Simulation summary

formula, symmetry, theory, shear modulus [GPa], modulus of elasticity in tension [GPa]
CuZr7O16, #1, DFT-r2SCAN, 88, 225
TlY17Ir6O36, P1, DFT-r2SCAN, 38, 105
Y4MgN3, #194, DFT-r2SCAN, 54, 137
Cs2SrF4, I4/mmm, DFT-r2SCAN, 14, 37